- reaction SiH4* + F* → SiH3* + HF* on Mo/Si-terminated tetragonal MoSi2(110): rev-vdW-DF2 Si-H distance in the transition state (breaking bond) 1.93 Å, H-F distance in the transition state (forming bond) 1.24 Å, magnitude of the transition state's imaginary frequency (rigid slab) 1065 cm-1, net Bader charge on the adsorbate in the transition state -0.65 e, zero-point correction to the forward barrier -0.03 eV
- transfer of one hydrogen atom from SiH4* to the surface, leaving SiH3*, on Co/Si-terminated CoSi(100) at an initial coverage of 20.5 Co* per nm², 1.17 nm² cell: rev-vdW-DF2 (remark: the barrier may be too low, as DFT didn't follow the whole path) Si-H distance in the transition state (breaking bond) 1.85 Å, magnitude of the transition state's imaginary frequency (rigid slab) 161 cm-1, net Bader charge on the adsorbate in the transition state -0.07 e, zero-point correction to the forward barrier -0.03 eV
- splitting of chemisorbed SiH2F into adsorbed SiHF and a hydrogen adatom on Si-terminated C54-type TiSi2(111): rev-vdW-DF2 Si-H distance in the transition state (breaking bond) 1.86 Å, magnitude of the transition state's imaginary frequency (rigid slab) 443 cm-1, net Bader charge on the adsorbate in the transition state -0.40 e, zero-point correction to the forward barrier -0.08 eV
- dissociation of adsorbed Si2H6 into adsorbed SiH3SiH2 and H on F-precovered Mo(110) (7.1 F atoms per nm²), 1.12 nm² cell: rev-vdW-DF2 (remark: the barrier may be far too high, as the path may not begin at the reactant's lowest pose; the layer rearranges into a higher form than its reference, and a lower one may exist) Si-H distance in the transition state (breaking bond) 2.06 Å, magnitude of the transition state's imaginary frequency (rigid slab) 488 cm-1, net Bader charge on the adsorbate in the transition state -0.64 e, zero-point correction to the forward barrier -0.10 eV
- the reaction SiHCl3* → SiCl3* + H* on Si-terminated CoSi2(111) precovered with 9.0 Cl per nm², 1.12 nm² cell: rev-vdW-DF2 (remark: the barrier may be too high, as the path starts above the reactants' lowest state; the surface itself rearranges; the layer rearranges into a higher form than its reference, and a lower one may exist; may include a further rebuilding of the surface) Si-H distance in the transition state (breaking bond) 1.73 Å, magnitude of the transition state's imaginary frequency (rigid slab) 114 cm-1, net Bader charge on the adsorbate in the transition state -0.04 e, zero-point correction to the forward barrier -0.06 eV